Calculated properties

## Ge₂PbSi₈Sn [P1], ε_biax = +2.4% in the (010) plane
DFT (PBEsol) results
mean atomic volume: 24 Å³/atom